Calculated properties

Calculations on Ag2InGaTe4 (silver indium gallium telluride) (Ama2) with PBE yield an electronic density of states near the Fermi level (within about 0.4 eV) of 0.197 states/eV per atom.

Calculations on Mn3Co2NiPb6 intermetallic (Cmmm) with r²SCAN (remark: doubtful: the average over energy may be far from the value at the Fermi level itself, and can even change the other way) yield an electronic density of states near the Fermi level (within about 0.4 eV) of 0.562 states/eV per atom.

With LAK, we obtain for Ta4NiAl11 (C222) an electronic density of states near the Fermi level (within about 0.4 eV) of 0.331 states/eV per atom.

Calculations on YSc2N3 (yttrium scandium nitride) (P-3m1) with PBE yield an electronic density of states near the Fermi level (within about 0.4 eV) of 0.037 states/eV per atom.

With PBEsol, we obtain for TiVO4 (titanium vanadium oxide) (Pnc2) (-3.6% biaxial strain parallel to (100), zero out-of-plane strain) an electronic density of states near the Fermi level (within about 0.4 eV) of 0.417 states/eV per atom, a DOS spin polarization near E_F of 87.71 %, a maximum local spin moment of 0.916 μ_B, a strain energy of 47.41 meV/atom and a mean in-plane normal stress in the tension-positive convention of -22.55 GPa.

With PBE, we obtain for Hf2Ta3V2C7 (hafnium tantalum vanadium carbide) (R3m) (+2.4% equibiaxial strain in (0001)) an electronic density of states near the Fermi level (within about 0.4 eV) of 0.339 states/eV per atom.

With WC, we obtain for Fe3Se4 (iron selenide) (C2/m) (spin-restricted) an electronic density of states near the Fermi level (within about 0.4 eV) of 0.917 states/eV per atom.

Calculations on Cu4GaTaO8 (I-4m2) with PBEsol yield an electronic density of states near the Fermi level (within about 0.4 eV) of 0.245 states/eV per atom, a DOS spin polarization near E_F of -14.48 % and a maximum local spin moment of 0.574 μ_B.

With PBEsol, we obtain for Fe2OSe (Cmmm) (+2% biaxial strain in the (001) plane) an electronic density of states near the Fermi level (within about 0.4 eV) of 1.041 states/eV per atom, a maximum local spin moment of 2.643 μ_B and a mean in-plane normal stress in the tension-positive convention of 3.367 GPa.

Calculations on GeSiCSn (P3m1) with PBE yield an electronic density of states near the Fermi level (within about 0.4 eV) of 0.172 states/eV per atom.

With PBE, we obtain for Ta3WC4 (tantalum tungsten carbide) (C2/c) an electronic density of states near the Fermi level (within about 0.4 eV) of 0.320 states/eV per atom.

Calculations on WMoSe2Te2 (P21/m) (+1.6% biaxial strain in the (001) plane) with r2SCAN+rVV10 yield an electronic density of states near the Fermi level (within about 0.4 eV) of 0.279 states/eV per atom.

Calculations on ZrTa3C4 (zirconium tantalum carbide) (C2/m) with r²SCAN yield an electronic density of states near the Fermi level (within about 0.4 eV) of 0.274 states/eV per atom.

With r2SCAN+D3(BJ), we obtain for NbW3S8 (niobium tungsten sulfide) (Imm2) an electronic density of states near the Fermi level (within about 0.4 eV) of 0.245 states/eV per atom.

Calculations on δ-MoN (P6_3mc) with r²SCAN yield an electronic density of states near the Fermi level (within about 0.4 eV) of 0.361 states/eV per atom.

With SCAN, we obtain for Zr2CN (Pmmn) an electronic density of states near the Fermi level (within about 0.4 eV) of 0.365 states/eV per atom.

With PBE, we obtain for Ta2WPtSe8 (P3m1) an electronic density of states near the Fermi level (within about 0.4 eV) of 0.517 states/eV per atom.

Calculations on InAl5N3As3 (P3m1) with PBEsol yield an electronic density of states near the Fermi level (within about 0.4 eV) of 0.205 states/eV per atom.

With rev-vdW-DF2, we obtain for Ge3Ta5C5Sn3 (P3m1) (at 2 GPa) an electronic density of states near the Fermi level (within about 0.4 eV) of 0.532 states/eV per atom.

Calculations on TaNiSi2 (Pmm2) (on the lattice of HfNiSi2) with PBEsol yield an electronic density of states near the Fermi level (within about 0.4 eV) of 0.480 states/eV per atom.

With r²SCAN, we obtain for WVS2Se2 (P3m1) an electronic density of states near the Fermi level (within about 0.4 eV) of 0.210 states/eV per atom, a DOS spin polarization near E_F of -31.17 % and a maximum local spin moment of 0.980 μ_B.

Calculations on NbTi5O12 (niobium titanium oxide) (C2/m) (-2.4% biaxial strain parallel to (001), zero out-of-plane strain) with PBE (remark: doubtful: the average over energy may be far from the value at the Fermi level itself, and can even change the other way) yield an electronic density of states near the Fermi level (within about 0.4 eV) of 0.269 states/eV per atom.

With LDA, we obtain for Hf2ZrNb3N6 (P3m1) (-1% biaxial strain in the (0001) plane) an electronic density of states near the Fermi level (within about 0.4 eV) of 0.375 states/eV per atom, a strain energy of 3.266 meV/atom and a mean in-plane normal stress in the tension-positive convention of -4.348 GPa.

With LDA, we obtain for CoNi4Si10 (cobalt nickel silicide) (R-3m) (-1% strain applied along the [0001] axis) an electronic density of states near the Fermi level (within about 0.4 eV) of 0.217 states/eV per atom, a strain energy of 1.038 meV/atom and a σ (uniaxial, tension positive) of -2.775 GPa.